| Formula | Symmetry | Case | Functional | Result |
|---|---|---|---|---|
| V12O29 | C2/m | - | r2SCAN | computed band gap E$_{g}$ of the nonmetallic spin channel 2.01 eV |
| Si$_{0.025}$Hf$_{0.975}$O$_{2}$ | #14 | random solid solution | r2SCAN | mean atomic volume 11.5 Å³ per atom |
| C14 YMg$_{2}$ | #194 | (0001)-oriented surface, terminated by a half layer of Y, with Mg beneath and, on the other side, terminated by a half layer of Y, with 3 Mg beneath | r2SCAN | averaged surface energy E$_{surf}$ 1.09 J/m^2; azimuthally averaged mean surface stress (tensile > 0) 0.5 N/m |
| 4H-carborundum | - | Be$_{Si}$–O$_{C}$ | HSE06 | binding energy for Fermi level at the valence band maximum (energy released on pairing) 2.03 eV; binding energy for Fermi level in the middle of the gap (energy released on pairing) 3.51 eV; binding energy for Fermi level at the conduction band minimum (energy released on pairing) 1.68 eV; binding energy for neutral defects (energy released on pairing) 6.48 eV |